Simulation summary

HSE06 run on ordered Cs0.5K0.5Sn (space group C2/c) finished: computed least direct gap = 1.40 eV
r2SCAN run on CrHfP (space group Pnma) finished: magnetic moment = 0.00 μB per atom
PBE run on Cr2SrBaSe4 (space group Pmmn) finished: computed band gap = 0.91 eV
r2SCAN run on Ni3CrB5 (space group Cmcm) finished: largest atomic moment = 1.70 μB, magnetisation = 0.00 T, size of the spin polarisation at Fermi level = 0.0 %, lead of parallel spins over the best other order = -80 meV per magnetic atom
r2SCAN run on AgRb3Se (space group Pnma) finished: computed least direct gap = 1.63 eV
HSE06 run on Cs2FeInF6 (space group Fm-3m) finished: narrowing of the HSE06 gap on aligning the spins = 0.21 eV, HSE06 gap with parallel spins = 2.56 eV
r2SCAN+rVV10 run on PaCl3F2 (space group C2/m) finished: density = 3.93 g/cm³, energy above competing phases = 40 meV/atom, cohesive energy = 4.96 eV/atom
r2SCAN run on AlCoPr2O6 (space group C2/m) (remark: 4f levels left out) finished: computed least direct gap = 1.82 eV
r2SCAN run on TlCs3F4 (space group I4/mmm) finished: computed band gap = 4.69 eV
r2SCAN run on EuPtGaSn (space group Cmc21) finished: bulk modulus = 65 GPa
r2SCAN+D4 run on C6H4O4S2 (space group P1) finished: density = 1.75 g/cm³
HSE06 run on PdNbCu3S4 (space group I222) finished: computed band gap = 1.64 eV